Q: What does r2SCAN+rVV10 with HSE06 band edges give for F-43m HfPdSn(110) on I41/amd ZrSiO4(100), fit 3?
A: The valence-band edge of the film above that of the substrate is 4.59 eV and the conduction-band edge of the film above that of the substrate is -1.32 eV.

Task: estimate the r2SCAN+rVV10 result for P42/mnm MgF2(100) on Fm-3m KH(100).
Answer: work per unit area to separate the interface into two free surfaces 0.314 J/m2, smallest cross-interface atomic separation 1.88 Å and interface dipole (ID) 1.16 eV

Q: What does r2SCAN+rVV10 give for Ag(111) in contact with SrF2(110) (fluorite structure)?
A: The interface distance d_int is 2.85 Å.

Q: What does r2SCAN+rVV10 with HSE06 band edges give for a film of cubic K2SiF6(111) on hexagonal MoSe2(0001)?
A: The valence-band edge of the film above that of the substrate is -4.62 eV and the conduction-band edge of the film above that of the substrate is 4.19 eV.

Task: estimate the r2SCAN+rVV10 result for hexagonal NbSe2(0001)/cubic CoSi(111).
Answer: work per unit area to separate the interface into two free surfaces 2.16 J/m2, smallest cross-interface atomic separation 2.31 Å and work function of the film minus that of the substrate 0.938 eV

Q: What does r2SCAN+rVV10 with HSE06 band edges give for a film of cuprite Cu2O(110) on cubic CsBr(110)?
A: The valence-band edge of the film above that of the substrate is 2.34 eV and the conduction-band edge of the film above that of the substrate is -1.27 eV.

Q: What does r2SCAN give for Co3Zr on amorphous HfO2 (remark: a learned potential made the glass)?
A: The work function of the separated electrode is 3.58 eV and the W_sep (unrelaxed) is 2.84 J/m2.

Q: What does r2SCAN+rVV10 give for Fm-3m Au(111) on I-43d Th3P4(110), fit 2?
A: The smallest cross-interface atomic separation is 2.36 Å and the interface dipole (ID) is 1.08 eV.

Q: What does r2SCAN+rVV10 give for CaF2 (Pnma)?
A: The magnetic moment is 0.00 μ_B/atom.

Q: What does r2SCAN+rVV10 give for rhombohedral B13C2(01-12)/monoclinic Sr2B2O5(100)?
A: The smallest cross-interface atomic separation is 1.48 Å and the interface dipole (ID) is 3.30 eV.

Q: What does r2SCAN+rVV10 with HSE06 band edges give for MAX-phase Ti2AlN(0001) deposited on tetragonal HfO2(100), fit 3 (remark: this method failed a lab check: a barrier's change between two metals on one substrate)?
A: The Φ_Bn is 1.20 eV and the Φ_Bp is 5.11 eV.

Task: estimate the r2SCAN+rVV10 result for rhombohedral SnSb2Te4(0001)/trigonal BaMg2Sb2(0001).
Answer: work per unit area to separate the interface into two free surfaces 0.419 J/m2, smallest cross-interface atomic separation 3.02 Å and interface dipole (ID) 0.0239 eV

Task: estimate the r2SCAN with HSE06 band edges result for Ti3Nb on a-ZrO2 (remark: a learned potential made the glass; doubtful).
Answer: Φ_Bp 4.12 eV

Task: estimate the r2SCAN+rVV10 result for monoclinic AlGa3N4(010) [wurtzite (11-20)]/cubic ZnS(110), fit 2.
Answer: work per unit area to separate the interface into two free surfaces 0.769 J/m2, smallest cross-interface atomic separation 1.99 Å and interface dipole (ID) -0.733 eV

Task: estimate the r2SCAN+rVV10 result for AuCu3-type TmIn3(100)/cubic SrSe(100) (remark: this method failed a lab check: work of separation).
Answer: work per unit area to separate the interface into two free surfaces 1.22 J/m2

Q: What does r2SCAN+rVV10 give for orthorhombic VB(010)/TaN(11-20) (P-62m)?
A: The smallest cross-interface atomic separation is 2.07 Å.

Task: estimate the r2SCAN+rVV10 with HSE06 band edges result for hexagonal Mg(0001) deposited on monoclinic Ba2ZnO3(010) (remark: this method failed a lab check: a barrier's change between two metals on one substrate).
Answer: Φ_Bn 3.50 eV and Φ_Bp 0.970 eV

Q: What does r2SCAN+rVV10 with HSE06 band edges give for a film of cubic Li2S(111) on anti-Ruddlesden-Popper Ca4P2O(101)?
A: The valence-band edge of the film above that of the substrate is -1.94 eV and the conduction-band edge of the film above that of the substrate is 0.344 eV.

Q: What does r2SCAN+rVV10 give for cubic CaTe(100)/rhombohedral NaLuS2(10-14)?
A: The work per unit area to separate the interface into two free surfaces is 0.354 J/m2, the smallest cross-interface atomic separation is 2.90 Å and the interface dipole (ID) is -0.0140 eV.

Q: What does r2SCAN+rVV10 give for 1L-PbBi2Te4/1L-WSe2?
A: The binding energy between the layers is 15.1 meV/Å^2, the vertical distance between the layers is 3.60 Å and the interfacial dipole shift is 0.0253 eV.

Q: What does r2SCAN+rVV10 give for Co(0001) in contact with SiO2(0001) (quartz structure)?
A: The interface distance d_int is 3.25 Å.

Q: What does HSE06 + SOC give for a Si/SiGe (Ge content 15.625%) heterostructure grown on Si0.3125Ge0.6875(001)?
A: The conduction-band edge of the second layer above that of the first layer is 0.125 eV, the valence-band edge of the first layer above that of the second layer is -0.0728 eV, the theoretical energy gap of the first layer is 0.669 eV and the theoretical energy gap of the second layer is 0.721 eV.

Q: What does HSE06 + SOC give for GaAs0.125Sb0.875/Al0.25Ga0.75As0.5Sb0.5 on InP(001)?
A: The conduction-band edge of the second layer above that of the first layer is -0.0939 eV, the valence-band edge of the first layer above that of the second layer is 0.495 eV, the theoretical energy gap of the first layer is 0.659 eV and the theoretical energy gap of the second layer is 1.06 eV.

Q: What does r2SCAN+rVV10 give for cubic Rb2O(110)/monoclinic SrAl4O7(001)?
A: The work per unit area to separate the interface into two free surfaces is 1.93 J/m2, the smallest cross-interface atomic separation is 1.76 Å and the interface dipole (ID) is -3.18 eV.

Q: What does r2SCAN+rVV10 give for fcc Ni(100)/tetragonal MnAl(001)?
A: The work per unit area to separate the interface into two free surfaces is 4.62 J/m2, the smallest cross-interface atomic separation is 2.32 Å and the work function of the film minus that of the substrate is 0.598 eV.

Q: What does r2SCAN give for GeNb (P213, no. 198)?
A: The modulus of elasticity in shear is 84 GPa and the elastic modulus is 216 GPa.

Task: estimate the r2SCAN+rVV10 result for hexagonal Tc(10-10)/monoclinic HfO2(11-1).
Answer: smallest cross-interface atomic separation 2.05 Å and interface dipole (ID) 0.438 eV

Task: estimate the r2SCAN result for CaHf on a-Al2O3 (remark: a learned potential made the glass; this method failed a lab check: effective work function on HfO₂).
Answer: Φ_m,eff 3.30 eV

Q: What does r2SCAN+rVV10 give for Pmn21 Te2SO7(010) on Pm-3m BaSnO3(100)?
A: The work per unit area to separate the interface into two free surfaces is 0.186 J/m2, the smallest cross-interface atomic separation is 2.35 Å and the interface dipole (ID) is -0.855 eV.

Task: estimate the r2SCAN+rVV10 result for tetragonal Cu2ZnGeSe4(001)/PbFCl-type LaSF(101), fit 2.
Answer: work per unit area to separate the interface into two free surfaces 0.747 J/m2, smallest cross-interface atomic separation 2.27 Å and interface dipole (ID) 0.0164 eV

Q: What does r2SCAN+rVV10 give for rhombohedral RbNdO2(0001)/cubic SrSe(100)?
A: The work per unit area to separate the interface into two free surfaces is 0.154 J/m2, the smallest cross-interface atomic separation is 3.89 Å and the interface dipole (ID) is -0.166 eV.

Task: estimate the r2SCAN with HSE06 band edges result for the TiGe2/ZnTe(001) contact (remark: this method failed a lab check: a barrier's change between two contacts on one III–V crystal; this method failed a lab check: a barrier's change between two nitrides or other such compounds on Si or Ge).
Answer: Φ_Bn 1.21 eV and Φ_Bp 0.753 eV